Simulation summary

crystal & space group & system & theory & ΔE_ads of Cl* (DFT, BEEF-vdW) [eV] \\
\hline
LiNi2Se2 & P-3m1, no. 164 & (0001) facet & BEEF-vdW, on RPBE's structures & -1.85 \\